Calculated properties

crystal  space group  system  functional  result
intermetallic Zr₂AgAl(100) surface  No. 139  6.4 Å thin film  GGA-PBEsol  density of states N(E) averaged over approximately EF ± 0.2 eV 1.009 states/eV per atom
intermetallic MnCo₄Al₅  No. 123  -  HISS  density of states N(E) averaged over approximately EF ± 0.2 eV 0.253 states/eV per atom; electron spin polarization in an energy window around EF -18.79 %; maximum spin magnetic moment on a single atom 3.416 μ_B